DFT results

compound; space group; case; theory; remark; result
LuInO3; Ibca, No. 73; -; r2SCAN+rVV10; -; formation energy -2.9 eV/atom
Hf15RhSi16; Cm; -; r2SCAN; -; "modulus of rigidity 83 GPa; Young's modulus 211 GPa"
HoAgTe2; P-421m; -; r2SCAN+rVV10; 4f levels left out; calculated energy gap 1.1 eV
Nb2Mn3Al; P63/mmc, No. 194; without spin polarization; r2SCAN; -; calculated energy gap 0.0 eV